Simulation summary

1. pristine bixbyite-type Y₂O₃(111), F atom (in C5HF6O2; bonded to C, and to Y of the surface) of reacted hexafluoroacetylacetone (enol) (split into C5HF6O2 (on Y) and H (on O)), coverage = 0.52/nm2: PBEsol ΔSCF on r²SCAN+rVV10 geometries (remark: not checked against measurements; other products may be lower) core-level F 1s binding-energy shift relative to F bonded to C in gaseous Hhfac, a mean over 3 such atoms -0.91 eV
2. Si(100)-(2×1), with one H on each dimer atom, F atom (bonded to Si of the surface) of adsorbed atomic F, coverage 0.85 per nm²: r²SCAN ΔSCF on r²SCAN+rVV10 geometries (remark: not checked against measurements; a bond of the surface opens) F 1s binding energy minus that of F bonded to H in gaseous HF -4.08 eV, initial-state contribution to the F 1s core-level shift relative to F bonded to H in gas-phase HF -0.09 eV, screening contribution to the F 1s binding energy shift with respect to F bound to H in gaseous HF -3.99 eV
3. F-terminated monoclinic HfO₂(001) (7.6 bridging F/nm²), F atom (bonded to C; one of 2 alike) of intact adsorbed CHF3, coverage = 0.95/nm2: PBEsol ΔSCF on r²SCAN+rVV10 geometries (remark: not checked against measurements; one of several forms of this termination; the surface is metastable, as it has a lower form) F 1s binding energy minus that of F bonded to C in gaseous CHF₃ -0.33 eV
4. trimethylsilylated α-cristobalite SiO₂(101) (2.4 OSiMe3/nm², 2.4 OH/nm²), F atom (bonded to Si of the surface; one of 2 alike) of reacted ClF3 (split into CH3Cl (with CH3 from the slab, with no bond to the surface), CH3F (with CH3 from the slab, with no bond to the surface) and 2 × F (on Si)), coverage = 0.61/nm2: PBEsol ΔSCF on r²SCAN+rVV10 geometries (remark: not checked against measurements; one of several forms of this termination; other products may be lower) F 1s chemical shift referenced to gas-phase ClF₃, mean of 3 F bonded to Cl -2.27 eV
5. distorted cubic TaN(100) without adsorbates, F atom (in CF2; bonded to C; one of 2 alike) of reacted CF3 (split into CF2 (on Ta) and F (on Ta)), coverage = 0.65/nm2: RPBE ΔSCF on r²SCAN+rVV10 geometries (remark: not checked against measurements; the thin slab distorts; the surface is metastable, as it has a lower form; the slab is probably too thin, so it may be 0.4 eV off; other products may be lower) F 1s binding energy shift relative to F bonded to H in gas-phase HF (work function of the adsorbate-free surface added) -5.73 eV
6. bare α-Al2O3(0001), F atom (bonded to Si) of intact adsorbed SiF2, coverage 0.73 per nm²: HSE06 ΔSCF on r²SCAN+rVV10 geometries (remark: not checked against measurements; partly dissociated, with a bond stretched by over 18%; at best metastable, as a reacted form is lower) F 1s binding energy minus that of F bonded to Si in gaseous SiF₂ -2.36 eV
7. unfunctionalized (10-10) face of ZnO in the wurtzite structure, F atom (bonded to 2 Zn of the surface) of the adsorbed product of the step WF6 → WF5* + F*, coverage = 0.75/nm2: PBEsol ΔSCF on r²SCAN+rVV10 geometries (remark: not checked against measurements; the product may have lower forms) F 1s binding energy minus that of F bonded to W in gaseous WF₆ -4.38 eV
8. TiN(111) with a full NH adlayer extending the nitrogen sublattice, F atom (in F2HN, which has no bond to the surface; bonded to N; one of 2 alike) of reacted NF3 (split into F2HN (with H from the slab, with no bond to the surface) and F (on Ti)), coverage = 1.08/nm2: r²SCAN ΔSCF on r²SCAN+rVV10 geometries (remark: not checked against measurements; an idealized termination; other products may be lower; a charge-transfer final state, so the main line may lie higher) F 1s binding energy shift relative to F bonded to N in gas-phase NF₃ (work function of the adsorbate-free surface added) -5.83 eV, F 1s BE shift due to final-state effects, referenced to F bound to N in NF₃ vapor (WF of the adsorbate-free surface added to the BE) -3.31 eV
9. bare β-Si3N4(0001), F atom (bonded to Si of the surface) of reacted SiF4 (split into F3Si (on N and Si) and F (on Si)), coverage 0.67 per nm²: r²SCAN ΔSCF on r²SCAN+rVV10 geometries (remark: not checked against measurements; the surface is metastable, as it has a lower form; other products may be lower) F 1s binding energy minus that of F bonded to Si in gaseous SiF₄ -2.73 eV, initial-state contribution to the F 1s core-level shift relative to F bonded to Si in gas-phase SiF₄ -0.71 eV, screening contribution to the F 1s binding energy shift with respect to F bound to Si in gaseous SiF₄ -2.02 eV
10. bare m-ZrO₂(-111) surface, F atom (bonded to Si, and to Zr of the surface; F-Si 1.67 Å, F-surface Zr 2.35 Å) of intact adsorbed SiF4, coverage = 0.75/nm2: r²SCAN ΔSCF on r²SCAN+rVV10 geometries (remark: not checked against measurements; at best metastable, as a reacted form is lower) F 1s binding energy minus that of F bonded to Si in gaseous SiF₄ -2.73 eV, initial-state contribution to the F 1s core-level shift relative to F bonded to Si in gas-phase SiF₄ -0.61 eV, screening contribution to the F 1s binding energy shift with respect to F bound to Si in gaseous SiF₄ -2.12 eV
11. zinc-blende SiGe, Sb incorporated on the Si sublattice paired with F at an interstitial site (Sb_{Si}–Fᵢ), an ordered alloy, charge 0, atom: F with 1 Si at 1.85 Å, part of the defect: r²SCAN ΔSCF (remark: such values missed their lab check, which had only other elements; one k-point can split like atoms by about 0.3 eV) F 1s XPS chemical shift vs. interstitial F (q = -1) 0.37 eV, initial-state term of ΔEB(F 1s) (reference: interstitial F, defect charge -1) 0.33 eV, final-state contribution to the F 1s core-level shift relative to interstitial F in charge state -1 0.04 eV
12. pristine tungsten (110) substrate, F atom (in F3W; bonded to W, and to W of the surface; one of 2 alike) of the adsorbed product of the step WF4* → WF3* + F* (earlier: WF6 dissociates at its bond to F, then the fragment gives F to the face), coverage = 0.88/nm2: RPBE ΔSCF on r²SCAN+rVV10 geometries (remark: not checked against measurements; the product may have lower forms) F 1s binding energy shift relative to F bonded to W in gas-phase WF₆ (work function of the adsorbate-free surface added) -3.82 eV
13. ZrSiO4 (space group I41/amd), F on O's site next to La on Zr's site, charge 0, atom: F with 1 Si at 1.65 Å, 1 La at 2.41 Å and 1 Zr at 2.46 Å, part of the defect: HSE06 ΔSCF on r²SCAN geometries (remark: such values missed their lab check, which had only other elements) F 1s XPS chemical shift vs. F on the O site (q = +1) -0.33 eV
14. bare RuAl(110) surface, F atom (bonded to Ta; F-Ta 1.87 Å) of intact adsorbed TaF5, coverage = 1.00/nm2: r²SCAN ΔSCF on r²SCAN+rVV10 geometries (remark: not checked against measurements) ΔEB(F 1s) + Φ(adsorbate-free surface), relative to the average over 5 F bonded to Ta in gaseous TaF₅ -3.60 eV, initial-state part of the F 1s shift (relative to F bonded to Ta in gaseous TaF5, a mean over 5 such atoms, after adding the adsorbate-free surface's work function) -0.85 eV, final-state (screening) part of the F 1s shift (relative to F bonded to Ta in gaseous TaF5, a mean over 5 such atoms, after adding the adsorbate-free surface's work function) -2.75 eV
15. bare Ta(110), F atom (bonded to 3 Ta of the surface) of reacted SiF4 (split into F3Si (on Ta) and F (on Ta)), coverage 0.81 per nm²: r²SCAN ΔSCF on r²SCAN+rVV10 geometries (remark: not checked against measurements; other products may be lower) F 1s binding energy shift relative to F bonded to Si in gas-phase SiF₄ (work function of the adsorbate-free surface added) -4.29 eV, F 1s BE shift, initial-state part (adsorbate-free surface WF added, reference: F bonded to Si in gas-phase SiF₄) 0.34 eV, F 1s BE shift due to final-state effects, referenced to F bound to Si in SiF₄ vapor (WF of the adsorbate-free surface added to the BE) -4.63 eV
16. bare AlN(10-10) surface, F atom (bonded to Al of the surface; one of 2 alike) of reacted XeF2 (split into Xe (on Al) and 2 × F (on Al)), coverage = 1.08/nm2: PBEsol ΔSCF on r²SCAN+rVV10 geometries (remark: not checked against measurements; other products may be lower) F 1s binding energy minus that of F bonded to Xe in gaseous XeF₂ -2.47 eV